DFT results

CHC/δ-Ni$_{2}$Si(100), Ni-terminated surface (lattice constants c > a > b) (slab cell with a surface area of 1.05 nm²) was studied in RPBE//rev-vdW-DF2 (remark: not checked against measurements; the surface itself rearranges), where its ΔE$_{f}$ per adsorbate at 8.6 nm^-2 vs. CH$_{4}$(g) and H$_{2}$(g), mean equals 4.33 eV.

Within PBEsol, polar orthorhombic (Pca21) HfO2 with Ga on 12.5% of the cation sites and Nb on 12.5% of the cation sites (stress-free, one quasi-random Hf24Ga4Nb4O64 cell) (remark: not checked against measurements; uncertain, as one strain is very soft) is found to have a VRH bulk modulus of 167 GPa and a Hill average of the shear modulus, μ$_{H}$ of 90 GPa.

the reaction Rh(EtCp)(cod)* → Rh(cyclo[CCH2CH2CHCHCH2CH2CH])(EtCp)* + H* on Rh(211) (cod: 1,5-cyclooctadiene) was studied in harmonic transition-state theory on RPBE//rev-vdW-DF2 (remark: the reactant is unbound in this method, so this means little), where its log10(k$_{1}$/s⁻¹), forward step, T = 200 °C equals 7.4, its log10(k$_{1}$/s⁻¹), forward step, T = 300 °C equals 8.4 and its log10(k$_{1}$/s⁻¹), forward step, T = 400 °C equals 9.1.

The etch step (*O)3Si(NH2) + HCl(g) → (*O)2SiCl(NH2) + *OH (HCl breaking the Si-O back bond) on (101)-oriented α-cristobalite SiO$_{2}$ with 4.9 single surface silanol groups per square nanometer (A$_{cell}$ = 1.63 nm²) was studied in transition-state theory on RPBE//r²SCAN+rVV10 (remark: r2SCAN+rVV10 missed its lab check on barriers), where its common logarithm of the rate in s⁻¹ per empty site for crossing the barrier from the gas at 1 Torr and 25 °C equals -27.2, its common logarithm of the rate in s⁻¹ per empty site for crossing the barrier from the gas at 1 Torr and 250 °C equals -14.7 and its common logarithm of the rate in s⁻¹ per empty site for crossing the barrier from the gas at 1 Torr and 600 °C equals -7.9.

the reaction Ta((CH3)3CN)(N(CH3)2)(NH)* → Ta((CH3)3CN)(HN(CH3)2)N* on N-terminated ε-TaN(10-11) was studied in harmonic transition-state theory on optB88-vdW//rev-vdW-DF2 (remark: the same calculation in rev-vdW-DF2 missed its lab check on barriers), where its log10(k$_{1}$/s⁻¹), forward step, T = 200 °C equals -3.8, its log10(k$_{1}$/s⁻¹), forward step, T = 300 °C equals -0.9, its log10(k$_{1}$/s⁻¹), forward step, T = 400 °C equals 1.1 and its log10 k$_{b}$(300 °C) in s⁻¹, backward reaction equals 4.7.

a 6-atom Cu cluster on Ge(100)-(2×1), with one H on each dimer atom (lowest form found, unreacted with the surface) was studied in rev-vdW-DF2 (remark: the same calculation in r2SCAN+rVV10 missed its lab check; a larger cell may hold a lower, longer shape; rests on an intact structure that is metastable against reacting with the surface), where its energy per metal atom referenced to the bulk phase of the metal equals 1.11 eV, its mean adsorption energy per atom relative to free atoms (positive = exothermic) equals 2.49 eV, its energy to split into supported clusters of 4 and 2 atoms equals 1.33 eV and its energy to split into supported clusters of 3 and 3 atoms equals 1.38 eV.

The Co$_{\mathrm{Ga}}$ defect in IGZO (InGaZnO$_{4}$) in P2/m, no. 10 (cation-ordered supercell, global-minimum configuration found per charge state) was studied in DD-r²SCAN (remark: the supercell may bias an open shell's anisotropy; not checked against measurements), where its lowest eigenvalue of the elastic dipole tensor in charge state -1, with the Fermi level at the VBM (positive for lattice expansion) equals -0.1 eV, its intermediate principal value of the elastic dipole tensor (positive = expansive) for charge state -1, Fermi level at the VBM equals 3.6 eV and its largest eigenvalue of the defect force-dipole tensor at charge -1, with the Fermi level at the valence band edge (positive when the defect expands the lattice) equals 6.7 eV.

Within ωB97M-V//r²SCAN+rVV10, the reaction C3H8(g) → CH(CH3)2* + H* (dissociative adsorption) at two neighbouring top atoms (bare Si and bare Si) on otherwise H-passivated 4H-SiC(0001) (in-plane supercell area 0.98 nm²) (remark: r2SCAN+rVV10 missed its lab check on barriers; a higher saddle may lie on the way; a spin crossing wasn't calculated) is found to have a ΔE‡ (from the adsorbed state) of 0.63 eV, an activation energy of the reverse reaction of 3.26 eV and an overall energy barrier (largest rise from any state to a later one) of 0.63 eV.